Calculated properties

* Ag2SiSe3 (Cmc2_1, #36), non-spin-polarized: r2SCAN+rVV10 cell volume per atom 24.2 Å³/atom
* MnRu4AlB2 (P-6m2): DFT (r2SCAN) enthalpy of formation -0.23 eV per atom